First-principles data

* tetragonal zirconium platinum gallium arsenide Zr2Pt2GaAs [I-42d], constrained to the Zr2Pt2GaSb lattice: r2SCAN mean distance to the nearest neighbour 2.698 Å, mean distance from the As site to its 4 nearest neighbours 2.732 Å
* tetragonal intermetallic Sc3Pd2Mg [P4/mmm]: r2SCAN volume 20 Å³ per atom
* tetragonal zinc zirconium nitride ZnZr3N4 [I4/mmm]: r2SCAN phonon-limited resistivity at 300 K 32 μΩ cm
* tetragonal intermetallic Ni2AuGa [P4/mmm], (001) plane strained biaxially by -1.2%: HSE06 theoretical band gap 0.0 eV